Simulation summary

4H-SiC [P63mc], interstitial C, in its lowest form at each charge by HSE06 hybrid DFT (remark: the spin is unsure; not checked against measurements) => relaxation volume of the defect with charge 0 13.1 Å3, slope of the defect formation energy versus biaxial strain in the (001) plane (tensile positive) for charge state 0 -364 meV/%, dE_f/dε for uniaxial stress ∥ [100] (ε > 0 in tension, q = 0, min. over orientations) -196 meV/%, strain derivative of the defect formation energy for uniaxial stress along [100] (tensile strain positive), charge state 0, maximum over defect orientations -40 meV/%
amorphous In-Ga-Zn oxide (In:Ga:Zn = 4:1:1), In atom (bonded to 4 O; to 5 O without the defect; 3.38 Å from the defect) at an O vacancy (charge +2; the missing O was bonded to 4 In; nearest metals In at 2.2 Å, In at 2.2 Å, In at 2.7 Å, In at 3.4 Å and In at 3.7 Å) by r2SCAN meta-GGA (remark: not checked against measurements; a learned potential made the glass; includes a lasting rearrangement of the glass; without the cell's charged background, about 0.2 eV higher per unit of positive charge; with the core hole its sign may differ) => initial-state indium 1s core-electron binding energy minus its mean value in the film without defects 0.62 eV, initial-state indium 1s core-electron binding energy minus that of the same atom without the defect 0.27 eV
6-atom Al cluster on θ-TaN(0001) with a full layer of NH in the sites of the next N, unreacted with the surface by DFT (PBEsol) (remark: the same calculation in r2SCAN+rVV10 missed its lab check; a lower flat form between the capping groups may have been missed; the flat form may be barely stable, or a saddle; an idealized termination) => energy of the heaped or upright form less the flat-lying form -6.50 eV
C54 TiSi2 (313) twin boundary, with a the shortest axis and c the longest by PBEsol + Landauer transport (remark: the same calculation in r2SCAN missed its lab check on pure metals' clean boundaries) => RA product 1.80 fΩ m², mean probability of electron backscattering at the interface 53.5 %, Landauer conductance per unit area 0.2979 ×10¹⁵ S/m²
Rh [Fm-3m, #225], migration of a substitutional Mn impurity atom into a neighboring V_Rh, 2.69 Å jump with fractional vector 0, 0.5, 0.5 by RPBE + a wind-force scattering model (remark: the same calculation in r2SCAN missed its lab check; its sign is often wrong in transition metals) => wind effective charge–resistivity product K for current along the hop direction (negative if the atom is pushed with the electrons) 25 micro-ohm cm
NH3 adsorbed on the Mo(110) surface precovered with 2.7 × 10^14 N(CH3)2/cm², 1.12 nm² cell by RPBE//rev-vdW-DF2 (remark: the same calculation in rev-vdW-DF2 missed its lab check on clean surfaces) => adsorption energy E_ads (negative = bound) -0.34 eV, adsorption energy penalty vs. the clean surface (positive = weaker binding) 0.33 eV
zinc-blende SiGe [F-43m], interstitial H next to interstitial O, an ordered alloy, charge +1, C1 symmetry, local vibrational mode: the 2nd highest of 5 found about its light atoms, a bend or wag of H across its bond to O by r2SCAN meta-GGA (remark: further local modes may be missing) => change in harmonic vibrational frequency upon ¹⁸O labeling of the ¹⁶O atom of the defect -3.3 cm⁻¹
non-crystalline SiO2 with 4.1 surface OH groups per square nanometer, reaction O-H* + Ru(tmm)(CO)3 → O-Ru(CO)3(tmm·H)* (Ru(tmm)(CO)3 = tricarbonyl(trimethylenemethane)ruthenium) at a full inhibitor layer of butyl(dimethylamino)dimethylsilane (bound by SiMe2(nBu)(NMe2) + H* → SiC6H15* + C2H7N; 2.1 per nm²), less one molecule per cell,, 1.45 nm² cell, gas at 10 Pa by transition-state theory on ωB97M-V//r2SCAN+rVV10 (remark: not checked against measurements; from a constrained structure, not a true saddle; one patch of a glass that a learned potential made; the slab has a lower form; with estimated vibrations) => activation energy of the reaction from the adsorbed state, from the local Arrhenius slope at 250 °C 1.37 eV, common logarithm of the forward reaction rate coefficient (per second, from the adsorbed state) at 250 °C -1.3, log10 of the back-reaction rate constant in s⁻¹ at 250 °C -0.8, log10 of the gross forward rate per site in s⁻¹ at 250 °C, not corrected for the reverse reaction -8.6
MoSi2(112) surface reaction CO2* → CO* + O* (tetragonal structure, Si-terminated slab, 12.1 at./nm² of preadsorbed O), 1.24 nm² cell by rev-vdW-DF2 (remark: this method missed its lab check on clean surfaces' barriers; the layer has a lower arrangement that the search missed; the barrier may be too high, as the path starts above the reactants' lowest state; the surface itself rearranges; the layer rearranges into a higher form than its reference, and a lower one may exist; may include a further rebuilding of the surface) => apparent activation barrier, referenced to the gas-phase reactant 0.79 eV
clean (100) surface of silicon with p(2×2) ordering of buckled dimers, Cl atom (bonded to Ta; Cl-Ta 2.25 Å; one of 2 alike) of intact adsorbed TaCl5, coverage 0.85 per nm² by r2SCAN ΔSCF on r2SCAN+rVV10 geometries (remark: its lab check passed, but had no case like this; partly dissociated, with a bond stretched by over 18%; at best metastable, as a reacted form is lower; less sure, as electrons probably drifted into a level that the hole pulls down) => Cl 2p3/2 binding energy (referenced to the vacuum level of the adsorbate-free surface, calibrated to one measured line) 204.67 eV
GaInO4Zn [P2/m, #10], H interstitial, with its cations ordered, in the lowest form on its migration path by DFT (PBEsol) (remark: a rival form or path lies close; not checked against measurements) => relaxation volume for q = +1, E_F at the VBM 5.9 Å3, relaxation volume ΔV_rel of the +1 charge state, Fermi energy at the conduction band edge 9.3 Å3
glassy MgSiO3, reaction Si-O + NH3 → Si-NH2 + H-O of one molecule with one Si-O bond, lowest found in a search over such bonds by rev-vdW-DF2 on r2SCAN+rVV10 geometries (remark: the same calculation in r2SCAN+rVV10 missed its lab check on reaction energies; a learned potential made the glass; the search is unsure in glasses with a metal; the attacked bond doesn't fully break) => energy of reaction from the separated gas molecule and glass, negative when energetically favored 0.02 eV
an N vacancy near the interface of Si3N4 on Si(111), 2.2 Å into the amorphous Si3N4 from interface 2, at a site bonded to 3 Si by TASK (remark: one site in one model; one charge is only metastable; the same calculation in HSE06 missed its lab check) => ε(0/-1) − E_VBM, Si -0.63 eV
amorphous In-Ga-Zn oxide (In:Ga:Zn = 2:1:1), O atom (neighbours In at 2.08 Å (which has 5 O), In at 2.13 Å (6 O), In at 2.16 Å (5 O); 2.86 Å from the defect) at an O vacancy (charge 0; the missing O was bonded to 2 In and 2 Zn; nearest metals Zn at 1.6 Å, Zn at 1.9 Å, In at 2.1 Å, In at 2.5 Å and Ga at 3.4 Å), 1 eV broadening, energy scale calibrated to ZnO's measured peak by r2SCAN with half a core hole (remark: such values missed their lab check; a learned potential made the glass) => oxygen K-edge photoabsorption onset (defined by σ reaching 0.25 Mb) 530.99 eV, center of mass of the O K-edge XAS spectrum between 528 and 548 eV 538.37 eV, O K-edge XANES peak energy (peak 1 of 3) 533.5 eV, O K-edge XAS peak position (peak 2 of 3) 536.1 eV, O K-edge absorption peak energy (3rd of 3 peaks) 540.0 eV
GaN(0001), with three Cl for every four top Ga atoms, top Ga atom (originally bonded to 3 N and 2 Cl) carrying 1 CH3 (the surface has 1 Cl fewer), 1.05 nm² cell by r2SCAN+rVV10 (remark: the polar slab has an unscreened field) => atoms-in-molecules (AIM) Bader charge of Ga 1.52 e, net Bader charge of all ligands -0.36 e, outward movement of the Ga atom 0.12 Å, shortest gallium–surface bond length 1.98 Å, number of remaining Ga–surface bonds 3
unsupported (100) nanosheet comprising 6 cationic layers of orthorhombic Pbcn-HfO2, indexed on a 4.9 × 5.7 × 5.2 Å cell, with 1 H2O taken up on each face per 30 Å² cell by PBEsol on r2SCAN+rVV10 geometries (remark: the same calculation in r2SCAN+rVV10 missed its lab check) => surface energy per unit area (mean of both faces, relative to the crystal and free H2O at 0 K) 0.85 J m⁻², ΔE per adsorbed H2O with respect to the clean film (negative when adsorption is favored) -1.996 eV
CoCp(CO)2 adsorbed on TiN(111), with a full layer of NH in the places of the next N, coverage 1.08 per nm², intact by r2SCAN+rVV10 (remark: not checked against measurements; an idealized termination) => adsorption energy (negative if bound) -0.65 eV
gas-phase ion-pair formation e⁻ + InMe(CF3) → In(CF3)⁺ + CH3⁻ + e⁻ by CCSD(T)//ωB97X-D3(BJ) (remark: not checked against measurements) => thermochemical threshold at 0 K 8.95 eV
amorphous ternary oxide containing indium and zinc in a mole ratio of 1 to 5, O atom (bonded to 4 Zn; 2.79 Å from the defect) at an O vacancy holding one H (charge -1; as H on metal; the missing O was bonded to 4 Zn; nearest metals Zn at 1.8 Å, Zn at 1.9 Å, Zn at 2.2 Å, Zn at 2.8 Å and Zn at 3.4 Å) by LAK on r2SCAN geometries (remark: such values missed their lab check; a learned potential made the glass; it may ionize in a larger cell; metals trap two of the electrons, and in HSE06 such forms are almost never as stable as charge +1) => ¹⁷O quadrupolar coupling constant C_Q -1.71 MHz
the reaction Al(CH3)F2* → AlF2* + CH3* on Al/Co-terminated CoAl(110) by harmonic transition-state theory on rev-vdW-DF2 (remark: this method missed its lab check on barriers; no saddle, as the path falls straight to the products) => log10(k_f/s⁻¹) at 200 °C 9.9, log10(k_f/s⁻¹) at 300 °C 10.3, log10(k_f/s⁻¹) at 400 °C 10.5, log10 k_b (s⁻¹ per site, unit coverages) at 300 °C 7.3, log10 of the reaction probability per incident gas molecule at 300 °C 0.0
monoclinic-phase HfO2(010) capacitor with Mo(110) electrodes and 5.6 excess O atoms per nm², Mo atom (bonded to 2 O at 2.16 to 2.47 Å and 9 Mo at 2.60 to 3.17 Å; in the electrode's outer plane) in a stack by PBEsol ΔSCF on r2SCAN geometries (remark: atoms' shifts narrowly missed their lab check; one small model of the interface) => Mo 3d5/2 CEBE (zero at E_F, scale calibrated to one measured line) 228.14 eV, ΔBE (Mo 3d, vs. electrode-interior mean) -0.04 eV, initial-state ΔBE(Mo 3d) vs. mean line in the electrode interior 0.14 eV, final-state contribution to the Mo 3d core-level shift relative to the mean line inside the electrode -0.18 eV
gas-phase reaction MoCl4(thf)2 → MoCl4(thf) + THF, thf: tetrahydrofuran by r2SCAN-D4//PBE0-D3(BJ) (remark: this method missed its lab check) => bond dissociation enthalpy at 298 K 66.8 kJ mol⁻¹
gaseous NBr, name: nitrogen monobromide by ωB97M-V//ωB97X-D3(BJ) (remark: spin-contaminated) => Br 4p character of the orbital vacated on vertical ionization 53 %, N 2p character of the orbital vacated on vertical ionization 46 %, rms radius of the orbital vacated by ionization without geometry relaxation 1.4 Å
gas-phase dissociation ZnMe(iPr) → ZnMe + iPr by CCSD(T)//ωB97X-D3(BJ) (remark: not checked against measurements) => dissociation energy at 0 K 2.84 eV
CuAu-I Ga0.5Al0.5As, C interstitial, an ordered alloy, in the growth that favours it most, with chemical potentials relative to the elements of 0 eV for C by r2SCAN with HSE06 band edges (remark: a lower state may be missing; not checked against measurements) => energy of formation for net charge +2 with the electron chemical potential at the VBM 4.16 eV, energy of formation for net charge +1 with the electron chemical potential at the VBM 3.93 eV, energy of formation for net charge 0 with the electron chemical potential at the VBM 4.37 eV, energy of formation for net charge -1 with the electron chemical potential at the VBM 5.72 eV, energy of formation for net charge -2 with the electron chemical potential at the VBM 7.15 eV, defect formation energy at mid-gap 4.37 eV
gas-phase reaction BCl2(NEtMe) → BCl2(NHMe) + C2H4 by PBE0-D3(BJ) => transition-state imaginary wavenumber (magnitude) 2084 cm⁻¹, d(C-H) of the breaking bond in the transition state 1.341 Å, d(N-C) of the breaking bond in the transition state 2.101 Å, forming N-H bond length in the transition state 1.448 Å
the reaction CHNC* → CH* + CN* on Ru(10-11) by rev-vdW-DF2 (remark: not checked against measurements) => reaction energy at infinite separation of the adsorbed species -1.52 eV
EtSH adsorbed on bare NiSi(010), in the setting Pnma, whose b is the shortest axis, coverage 0.89 per nm², intact by r2SCAN+rVV10 (remark: the thin slab distorts; the surface is metastable, as it has a lower form; at best metastable, as a reacted form is lower in r2SCAN+rVV10) => surface distortion energy 0.12 eV, E_def(adsorbate) 0.01 eV, ΔE_int of the deformed adsorbate and slab -1.33 eV, nonlocal correlation contribution to the adsorption energy (dispersion) -0.31 eV
O2 on the nitrogen site in freestanding monolayer h-BN by HSE06 hybrid DFT (remark: the conduction band edge is a weakly bound state; such values missed their lab check) => donor ionization energy (0/1+) 5.29 eV, transition level ε(1-/0) measured down from the CBM 3.30 eV
GaAs (F-43m) with Se on 1.56% of the As sites (3.4×10²⁰ cm⁻³), periodic array of neutral dopants, at the undoped r2SCAN lattice, no spin-orbit coupling by TASK on r2SCAN geometries (remark: not checked against measurements) => root-mean-square matrix element for electron scattering by dopants, multiplied by the cell volume, at wavevector transfer 0.96 Å⁻¹ and 0.43 eV from the band edge 100 eV Å³
a-In-Ga-Zn-O (In:Ga:Zn = 10:1:1) containing an O_i defect, at a site where it rests at charge 0 as a peroxide ion, with O bonded to Ga at 1.87 Å, In at 2.24 Å, and O bonded to In at 2.21 Å, In at 2.30 Å by r2SCAN meta-GGA (remark: a learned potential made the glass; not checked against measurements, and a related check on crystals missed; one site in one model) => transition level ε(2-/0) measured from the VBM 0.83 eV
gaseous SeH(OtBu)⁻, doublet, anion of: (tert-butoxo)hydridoselenium by ωB97X-D3(BJ) => Se partial atomic charge (Hirshfeld) -0.39 e, Hirshfeld partial charge on the terminal hydrogen bound to the central selenium -0.01 e, Hirshfeld charge on the tert-butoxide ligand -0.60 e, Hirshfeld atomic spin population of selenium 0.57, Hirshfeld N_α − N_β for the terminal H on the central Se 0.01, Hirshfeld spin population on the tert-butoxide ligand 0.41